{"formula": "forsterite (Mg2SiO4)", "sg": "Pnma", "experiment": "shear modulus 79 GPa (forsterite (α), 298 K), Young's modulus 201 GPa (orthorhombic, 293 K, polycrystal average from single-crystal data)", "xc": "r2SCAN", "G [GPa]": 84, "tensile modulus [GPa]": 208}
{"formula": "monoclinic LiSr3OsO6 (lithium strontium osmium oxide)", "sg": "No. 5", "xc": "r2SCAN", "G [GPa]": 39, "tensile modulus [GPa]": 99}
{"formula": "rhombohedral PbGeF6", "sg": "No. 148", "xc": "r2SCAN", "G [GPa]": 11, "tensile modulus [GPa]": 27}
{"formula": "tetragonal Ni9Ge (nickel germanide)", "sg": "No. 123", "xc": "r2SCAN", "G [GPa]": 85, "tensile modulus [GPa]": 224}
{"formula": "orthorhombic SrCa2Cr2O7 (strontium calcium chromium oxide)", "sg": "No. 63", "xc": "r²SCAN+U", "G [GPa]": 93, "tensile modulus [GPa]": 234}
{"formula": "Fe2VGa", "sg": "Fm-3m", "xc": "r2SCAN", "G [GPa]": 97, "tensile modulus [GPa]": 242}
{"formula": "orthorhombic LiSi2N3", "sg": "No. 44", "xc": "r2SCAN", "G [GPa]": 125, "tensile modulus [GPa]": 300}
{"formula": "wurtzite-stannite Cu2CdGeS4", "xc": "r2SCAN", "G [GPa]": 30, "tensile modulus [GPa]": 79}